Compound, Symmetry, Case, Theory, Remark, Defect formation energy [eV]
hexagonal TiCrAlC, No. 187, "neutral C-site vacancy (V_C), 32-atom cell, from the pure elements", PET-OMat-S (machine-learned potential), -, 2.3
WMoAl10, P312, "neutral W-on-Al antisite (site 2 of 5), 36-atom cell, from the pure elements", HSE, doubtful: it includes the strain energy of another functional's geometry, 1.2
monoclinic In4Al4P3As5, No. 8, "neutral P-on-As antisite (P_As) (site 2 of 5), 32-atom cell, from the pure elements", MS0, doubtful: it includes the strain energy of another functional's geometry, -0.1
triclinic Sn3Ge5SeTe7, No. 1, "neutral Te self-interstitial (Te_i), 32-atom cell, from the pure elements", GGA-PBEsol, -, 2.5
monoclinic Ba2CaPt7B2, No. 12, "neutral Ca-on-Pt antisite (Ca_Pt) (13-fold site), 36-atom cell, from the pure elements", r2SCAN-L, doubtful: it includes the strain energy of another functional's geometry, 1.9
trigonal ZrSn2O6, No. 162, "neutral Sn self-interstitial (Sn_i), 27-atom cell, from the pure elements", LDA, doubtful: it includes the strain energy of another functional's geometry, 4.3
tetragonal TaSn2, No. 140, "neutral Ta-on-Sn antisite (Ta_Sn), 24-atom cell, Sn-rich", r2SCAN+rVV10, -, 1.2
orthorhombic Ti3NTe, No. 63, "neutral H interstitial (H_i), 30-atom cell, from the pure elements", SevenNet-0 (machine-learned potential), -, -0.2
Ga8AsSb7, Amm2, "neutral Ga vacancy (site 2 of 5), 32-atom cell, from the pure elements", r²SCAN, doubtful, 2.4
Nb2Ni2GeSi, P4mm, "neutral He interstitial, 24-atom cell, from the pure elements", r²SCAN, -, 4.1
rhombohedral CdIn2GeO6, No. 146, "neutral In-on-Ge antisite (In_Ge), 40-atom cell, from the pure elements", HSE, doubtful: it includes the strain energy of another functional's geometry, 3.2
trigonal ZnC, No. 164, "neutral C-site vacancy (V_C), 36-atom cell, C-rich", HSE06+D3(BJ), doubtful: it includes the strain energy of another functional's geometry, 6.9
triclinic V2Pt3Se5Te5, No. 1, "neutral Pt self-interstitial (Pt_i), 30-atom cell, from the pure elements", vdW-DF-C09, doubtful: it includes the strain energy of another functional's geometry, 1.0
tetragonal FrRb2Au3, No. 123, "neutral Fr-site vacancy (V_Fr), 24-atom cell, from the pure elements", r²SCAN, -, 3.0
orthorhombic BaGa2Ge2, No. 63, "neutral Ge self-interstitial (Ge_i), 30-atom cell, from the pure elements", WC, doubtful: it includes the strain energy of another functional's geometry, 1.5
cubic V6FeIr, No. 200, "neutral N interstitial (N_i), 32-atom cell, from the pure elements", OFR2, doubtful: it includes the strain energy of another functional's geometry, -0.4
tetragonal scandium monotelluride (ScTe), No. 129, "neutral Te-on-Sc antisite (Te_Sc), 32-atom cell, Sc-rich", PET-MAD-S 1.6 (machine-learned potential), -, 4.1
trigonal LiAcSbH, No. 156, "neutral Li self-interstitial (Li_i), 32-atom cell, from the pure elements", GGA-PBEsol, doubtful, 1.6
Pt3Au2, P-3m1, "neutral C interstitial, 35-atom cell, Au-rich", SevenNet-0 (machine-learned potential), -, 1.4
orthorhombic LaGe5, No. 71, "neutral O interstitial (O_i), 24-atom cell, Ge-rich", GGA-PBEsol, -, -2.1
trigonal WMo2S3Se3, No. 156, "neutral S-on-Mo antisite (S_Mo) (next to 3 S and 3 Se), 36-atom cell, from the pure elements", r2SCAN+D3(BJ), -, 6.1
tetragonal Sc5ZrIn4, No. 123, "neutral In-on-Zr antisite (In_Zr), 40-atom cell, from the pure elements", r²SCAN, -, -0.7
orthorhombic InGaAl3N5, No. 44, "neutral In-on-Al antisite (In_Al) (site 1 of 3), 50-atom cell, from the pure elements", PET-OMat-S+D3(BJ) (machine-learned potential), -, 3.2
La3ZnO, Imma, "neutral C interstitial, 30-atom cell, from the pure elements", r²SCAN, "doubtful: the cell, or its vacuum, may be too small for this result", -0.1
cubic Pt3In8Ga, No. 221, "neutral In-on-Pt antisite (In_Pt), 24-atom cell, from the pure elements", GGA-PBEsol, -, 2.0
trigonal BaSr2Ca4, No. 156, "neutral Sr-on-Ba antisite (Sr_Ba), 28-atom cell, from the pure elements", PBEsol+D3(BJ), doubtful: it includes the strain energy of another functional's geometry, 0.0
monoclinic CdHg2Zn2Te5, No. 8, "neutral Te-site vacancy (V_Te) (site 4 of 5), 30-atom cell, from the pure elements", HSE, doubtful: it includes the strain energy of another functional's geometry, 1.9
W2RuCuAl4, Pmm2, "neutral Cu-on-W antisite (12-fold site), 32-atom cell, from the pure elements", r2SCAN+SOC, -, -0.2
tetragonal Ba2Sr2Cu, No. 123, "neutral Sr self-interstitial (Sr_i), 30-atom cell, from the pure elements", MACE-MPA-0 (machine-learned potential), "doubtful: the cell, or its vacuum, may be too small for this result", 0.1
trigonal ordered Hf0.2Ti0.8Te2, No. 164, "neutral Te-site vacancy (V_Te) (site 5 of 5), 45-atom cell, from the pure elements", mBEEF, doubtful: it includes the strain energy of another functional's geometry, 1.8
monoclinic Pb5HgTe6, No. 12, "neutral Te-site vacancy (V_Te) (site 2 of 2), 36-atom cell, from the pure elements", HSE, doubtful: it includes the strain energy of another functional's geometry, 1.7
trigonal Ir2Al3, No. 164, "neutral Al-site vacancy (V_Al) (6-fold site), 45-atom cell, Al-rich", GGA-PBEsol, -, 3.2